According to DD-RSH-CAM with spin-orbit coupling, rhombohedral BiAlO3 in R3c has a calculated energy by which the lowest direct gap exceeds the band gap with the DD-RSH-CAM functional of 0.00 eV.
At the DD-RSH-CAM with spin-orbit coupling level, Nb2O5 in Pbam shows a calculated energy by which the lowest direct gap exceeds the band gap with the DD-RSH-CAM functional of 0.02 eV.